Q: What does r2SCAN+SOC give for a (110)-oriented surface of orthorhombic Hf₂Zn₂Ga (Cmmm) (4.0 Å film)?
A: The E_surf is 1.83 J/m^2.

Q: What does PBEsol give for a (100)-oriented surface of tetragonal URh₂Ge₂ (P4/nmm) (6.2 Å film) (remark: not the ground state; doubtful: the cell's symmetry or starting geometry may have kept it from a lower structure)?
A: The E_surf is 1.67 J/m^2.

Task: estimate the LDA result for a (100)-oriented surface of orthorhombic Ga₂AlP₂Sb (Imm2) (8.0 Å film) (remark: doubtful: it includes the strain energy of another functional's geometry).
Answer: E_surf 0.79 J/m^2

Q: What does PET-OMAD-S (machine-learned potential) give for a (101)-oriented surface of tetragonal MgHf₂Ir₃ (P4/mmm) (6.0 Å film)?
A: The E_surf is 2.44 J/m^2.